Ba3Sr3Sn2PbGe3 (C2) / r²SCAN+rVV10+SOC (remark: doubtful: it includes the strain energy of another functional's geometry) / E_mix (ref. BaSrSnGe and BaSrPbGe, both Amm2): 0.188 meV atom⁻¹
Pb2CdS3 (P-3m1), substitutional Br impurity at the S site (next to 3 Cd and 3 Pb), on 1 of 27 sublattice sites / PET-OMat-S (machine-learned potential) / ΔE_sub: -0.39 eV
TiV3 (Cmcm) / r²SCAN / formation energy from the elements: 0.06 eV atom⁻¹
AgHg2AlS4 (I-42m), (100) slab, slab thickness = 8.6 Å / HISS / calculated minimum direct energy gap: 3.057 eV